Simulation summary

r2SCAN on HSE06 geometries gives Pt replacing Zr in baddeleyite (zirconium dioxide) (charge +2, spin 1, about C1 symmetry, nucleus: Zr with 7 O at 2.05 to 2.28 Å, 3.72 Å from the atom with the most spin) (remark: hardly checked against measurements for such a metal; a lower, rearranged state exists; the isotropic part lacks core polarization; in a test radical the isotropic part was over 25% off the all-electron value) an axial ⁹¹Zr hyperfine coupling b (A∥ = a + 2b) of -1.30 MHz.
PBEsol on HSE06 geometries predicts that Al replacing Hf complexed with C replacing O in ordered Hf$_{0.5}$Zr$_{0.5}$O$_2$ (Pc) (polar orthorhombic phase, Hf and Zr in alternate (001) planes, charge 0, spin 1/2, on the O site with 2 Hf and 1 Zr at a mean 2.11 Å, about C1 symmetry, nucleus: Zr with 7 O at 2.03 to 2.78 Å and 1 C at 2.31 Å, 2.31 Å from the atom with the most spin) (remark: the isotropic part lacks core polarization) has an axial ⁹¹Zr hyperfine coupling b (A∥ = a + 2b) of -0.87 MHz.